When MnAg₃ [Pm3̄m, no. 221] (using the MnPt₃ cell parameters) is calculated with WC, the theoretical band-gap energy is 0.00 eV.